First-principles data

According to r2SCAN ΔSCF on r2SCAN+rVV10 geometries, an S atom (bonded to H and C, and to La of the surface) of intact adsorbed EtSH on pristine (0001) facet of hexagonal-phase La2O3 (coverage = 0.83/nm2) (remark: not checked against measurements; at best metastable, as a reacted form is lower) has an initial-state part of the S 2p3/2 shift (relative to S bonded to H and C in gaseous EtSH) of 0.62 eV.